Q: What does DFT-HSE06 give for the (100) face of tetragonal TaNbSn (I4mm) (slab thickness = 12.3 Å) (remark: doubtful: it includes the strain energy of another functional's geometry)?
A: The surface formation energy is 2.32 J/m2.